Simulation summary

* Mg14YSc (P4/mmm, No. 123), neutral interstitial oxygen, 64-atom cell: HSE06 hybrid DFT density of states within about 0.4 eV of the Fermi energy 0.420 states/eV per atom
* Ti2SiAs3 (P-4m2), neutral As vacancy (8-fold site), 48-atom cell: optB86b-vdW density of states within about 0.4 eV of the Fermi energy 0.375 states/eV per atom
* B20 nickel monosilicide (P2_13, No. 198): MVS density of states within about 0.4 eV of the Fermi energy 0.314 states/eV per atom
* Y3Pd2Zn (P-3m1, No. 164): GAM density of states within about 0.4 eV of the Fermi energy 0.798 states/eV per atom
* Ba3Ga2 (P4/mbm), neutral Ba vacancy (15-fold site), 40-atom cell: SOGGA density of states within about 0.4 eV of the Fermi energy 1.241 states/eV per atom
* Fe3Co7 (P-6m2), Ru substituting for Fe (site 1 of 2), 11.1% Ru: DFT (PBEsol) (remark: doubtful) density of states within about 0.4 eV of the Fermi energy 1.335 states/eV per atom, degree of spin polarisation around EF -12.04 %, total magnetic moment per cell 27.41 μ_B, highest spin magnetic moment among all atomic sites 1.878 μ_B
* Zr8Ga4CN3 (P-3m1, No. 164): HSEsol density of states within about 0.4 eV of the Fermi energy 0.278 states/eV per atom
* ordered Mo0.75W0.25Te2 (Pm, No. 6): OFR2 density of states within about 0.4 eV of the Fermi energy 0.310 states/eV per atom
* D022 TaPd3 (I4/mmm), Sc substituting for Pd (site 1 of 2), 1 in 27: r2SCAN+SOC density of states within about 0.4 eV of the Fermi energy 0.441 states/eV per atom
* WTiSiC3 (P3m1), N substituting for C (next to 1 Ti and 3 W), 1 in 12: r2SCAN meta-GGA density of states within about 0.4 eV of the Fermi energy 0.283 states/eV per atom
* Pt3Ge2 (Cmcm, No. 63), germanium-site scandium (7-fold site), 1 in 12: r2SCAN meta-GGA density of states within about 0.4 eV of the Fermi energy 0.372 states/eV per atom
* Hf5Cu3 (P4/mmm, No. 123), neutral vacant hafnium site (site 3 of 3), 32-atom cell: r2SCAN+SOC density of states within about 0.4 eV of the Fermi energy 0.888 states/eV per atom
* A15 Mo3Pt (Pm-3n), As substituting for Pt, 12.5% As: MS-B86bl density of states within about 0.4 eV of the Fermi energy 0.895 states/eV per atom
* Fe2PdNi (I4/mmm, No. 139), iron-site ruthenium, 1 in 16: DFT (PBEsol) density of states within about 0.4 eV of the Fermi energy 0.807 states/eV per atom, degree of spin polarisation around EF -31.57 %, total magnetic moment per cell 49.36 μ_B, highest spin magnetic moment among all atomic sites 2.874 μ_B
* Fe2NiZnN (P4/mmm), Mn substituting for Ni, 25% Mn: DFT-LDA density of states within about 0.4 eV of the Fermi energy 0.804 states/eV per atom, degree of spin polarisation around EF -43.08 %, total magnetic moment per cell 20.95 μ_B, highest spin magnetic moment among all atomic sites 3.014 μ_B
* Ti4C2PSe (P-6m2, No. 187), carbon-site germanium, 1 in 8: N12 density of states within about 0.4 eV of the Fermi energy 0.431 states/eV per atom
* TiSn3S7Te (P3m1), Cl substituting for S (site 2 of 7), 1 in 21: MS-B86bl density of states within about 0.4 eV of the Fermi energy 0.380 states/eV per atom
* TaReSi (P31m, No. 157), neutral vacant silicon site (9-fold site), 27-atom cell: rev-vdW-DF2 density of states within about 0.4 eV of the Fermi energy 0.435 states/eV per atom
* Ba3In5 (P6_3/mmc, No. 194), neutral vacant indium site (10-fold site), 32-atom cell: r2SCAN meta-GGA density of states within about 0.4 eV of the Fermi energy 0.531 states/eV per atom
* V12CuGe3 (Pmmm, No. 47): GAM density of states within about 0.4 eV of the Fermi energy 1.307 states/eV per atom
* 4H-niobium diselenide (P-6m2, No. 187), niobium-site zinc (site 2 of 3), 1 in 12: rVV10 density of states within about 0.4 eV of the Fermi energy 0.780 states/eV per atom
* TaV2Ru (F-43m, No. 216), neutral vacant tantalum site, 32-atom cell: r2SCAN meta-GGA density of states within about 0.4 eV of the Fermi energy 0.863 states/eV per atom
* Y6Zn5Al (Cmmm, No. 65), neutral vacant zinc site (site 3 of 3), 36-atom cell: r2SCAN+SOC density of states within about 0.4 eV of the Fermi energy 0.760 states/eV per atom
* CrNi3S4 (P-43m, No. 215), sulfur-site phosphorus, 1 in 16: DFT (PBEsol) density of states within about 0.4 eV of the Fermi energy 0.741 states/eV per atom, total magnetic moment per cell 0.000 μ_B, highest spin magnetic moment among all atomic sites 0.000 μ_B
* Mo2VReS8 (Cm, No. 8): vdW-DF-cx density of states within about 0.4 eV of the Fermi energy 0.384 states/eV per atom
* Mg6In8Ga (R-3, No. 148), neutral interstitial indium, 30-atom cell: v2-sregTM density of states within about 0.4 eV of the Fermi energy 0.404 states/eV per atom
* La2Rh3Ge (P6_3/mmc, No. 194): HSEsol density of states within about 0.4 eV of the Fermi energy 0.501 states/eV per atom
* Zr8SeS3 (Imm2): GFN1-xTB (tight binding) density of states within about 0.4 eV of the Fermi energy 2.930 states/eV per atom
* Y4Rh3Bi8 (P-4m2, No. 115), neutral yttrium on the bismuth site (site 2 of 4), 30-atom cell: DFT (PBEsol) (remark: doubtful) density of states within about 0.4 eV of the Fermi energy 0.680 states/eV per atom
* Ba2Zn3GaSn4 (P-4m2, No. 115): HSE06 hybrid DFT density of states within about 0.4 eV of the Fermi energy 0.238 states/eV per atom
* Mg4Au2Zn (R-3m): N12 density of states within about 0.4 eV of the Fermi energy 0.310 states/eV per atom
* Zr5Al3 (I4/mcm): DFT (PBEsol) density of states within about 0.4 eV of the Fermi energy 1.094 states/eV per atom